Computed values

Within r²SCAN, Na3H2F (Immm) is found to have a static dielectric constant of 7. ZnAlBO4 (I-4) (-1.6% biaxial strain in the (001) plane) was studied in GGA-PBEsol, where its static dielectric constant equals 7. CaNbNO2 (#99) was studied in GGA-PBEsol, where its static dielectric constant equals 23. Within r2SCAN+D3(BJ), MgZn4STe4 (#82) is found to have a static dielectric constant of 10. Zn3CdO2S2 (#5) (+3% (001) biaxial strain, out-of-plane dimension fixed) was studied in r²SCAN (remark: doubtful), where its static dielectric constant equals 11. Within GGA-PBEsol, BaSi4O9 (P-6c2) is found to have a static dielectric constant of 9. Within LDA, K2LiAlH6 (Fm-3m) is found to have a static dielectric constant of 8. Within GGA-PBEsol, K4H2ClBr (#10) (under an applied pressure of 8 GPa) is found to have a static dielectric constant of 5. Within GGA-PBEsol, Mg2ZrSO3 (#8) is found to have a static dielectric constant of 18. hexagonal ZnSe (uniaxial ε_[11-20] = +1%, ε⊥ = 0) was studied in PBEsol+U, where its static dielectric constant equals 10. As measured, unstrained ZnSe (F-43m) has a static permittivity of 8.8 (extrapolated to 0 K, capacitance). Mg2Si2P3Sb (C2) (on the lattice of Mg2Si2P3As) was studied in r²SCAN (remark: doubtful), where its static dielectric constant equals 11. Within GGA-PBEsol, HfSe2 (#14) (remark: doubtful) is found to have a static dielectric constant of 26. In the lab, HfSe2 (CdI2 type, P-3m1) shows a static permittivity of 38.2 (in the basal plane, 298 K, from oscillator fit to reflectance, infrared reflectance). Within r²SCAN, cubic CaSiO3 perovskite (under biaxial strain of +1.5% in the (110) plane) is found to have a static dielectric constant of 23. Experimentally, unstrained CaSiO3 (wollastonite, P-1) has a static permittivity of 6.57 (60 Hz, 250 mesh powder in liquid, powder in dielectric liquid). Within GGA-PBEsol, CdCN2 (I-42d) is found to have a static dielectric constant of 7. NaSrAlH6 (#216) was studied in GGA-PBEsol, where its static dielectric constant equals 11. Na2PbCdCl6 (R3) (+1% uniaxial strain along [1-100]) was studied in GGA-PBEsol, where its static dielectric constant equals 10. Within r2SCAN+D3(BJ), Cs2N3I (P4/mbm) is found to have a static dielectric constant of 6. ZnBeSi2As4 (#82) was studied in GGA-PBEsol (remark: doubtful), where its static dielectric constant equals 13. ordered Mg0.5Cd0.5Te (#26) was studied in LDA+U, where its static dielectric constant equals 9. Within r²SCAN, Rb2HfCl6 (#148) is found to have a static dielectric constant of 7. Y3BiO4Se2 (#38) was studied in GGA-PBEsol, where its static dielectric constant equals 36. Sr2AlNbO6 (#225) (under biaxial strain of -0.5% in the (110) plane) was studied in GGA-PBEsol, where its static dielectric constant equals 27. Measurements on unstrained Sr2AlNbO6 (Fm-3m) find a static permittivity of 31 (ceramic, microwave frequency). Within r²SCAN, Mg2Cd3SSe4 (#44) is found to have a static dielectric constant of 8. zircon LuVO4 (under uniaxial strain of -1.2% in the [001] direction) was studied in r²SCAN, where its static dielectric constant equals 11.